Computed values

crystal  method  remark  result
Ni(111) on molybdite-type MoO3(100)  r2SCAN+rVV10  this method failed a lab check: a work of adhesion's change between two substrates  work of separation 0.99 J m-2; adhesion energy W_ad (capped at twice the metal's surface energy) 0.99 J m-2; Young contact angle θ_Y 127 °
PtIn2 on Si(110)  r2SCAN with HSE06 band edges  this method failed its lab check  n-SBH 0.66 eV; p-SBH 0.46 eV
crystalline TiN on amorphous ZrO2 with 7 O/nm² between them  DFT-r2SCAN  a learned potential made the glass  work function of the separated electrode 6.094 eV
Ti2InN(10-10) [P6_3/mmc]/Cu2CdSnTe4(101) [I-42m]  r2SCAN+rVV10  -  shortest nearest-neighbor distance across the interface 2.53 angstrom; interface dipole -0.99 eV